According to RPBE, Rh(111) with adsorbed NO and no other surface species or termination layer (undissociated, 1.01 molecules/nm²) has a shortest bond from adsorbate N to surface Rh of 2.04 Å.